First-principles data

Nb<sub>4</sub>N<sub>3</sub> in I4/mmm, Cl<sub>i</sub>, energetically preferred site, Cl with 6 Nb and 12 N neighbors
functional: r²SCAN
smallest ħω of the three localized Cl modes in a rigid host lattice: 35 meV
second-lowest of the three local vibrational mode energies of Cl (host atoms fixed): 35 meV
ħω_max of the three Cl modes (fixed host): 40 meV